Computed values

At the HSE06 level, Al$_{2}$InN$_{3}$ (P$\bar{3}$m1) (uniaxially strained by +2% along [1$\bar{1}$00]) shows a calculated VBM–CBM gap of 3.69 eV. At the LDA level, Zn$_{2}$CdS$_{3}$ (P3m1) shows an average volume per atom of 20.2 Å³ per atom. At the HSE06 level, η-Ti$_{3}$N$_{2}$ (R$\bar{3}$m) (remark: without LO-TO splitting) shows a highest phonon wavenumber at q = 0 (without LO–TO splitting) of 567 1/cm. At the r²SCAN+SOC level, Al$_{2}$AuNb (P4/mmm) (+1% (100) biaxial strain) shows a N(E) within ~0.2 eV of E$_{F}$ of 0.323 states/eV per atom, a mean Fermi velocity ⟨v$_{F}$⟩ of 4.816 10⁵ m/s, an elastic strain energy of 2.225 meV atom⁻¹ and an average in-plane stress (tensile positive) of 2.212 GPa.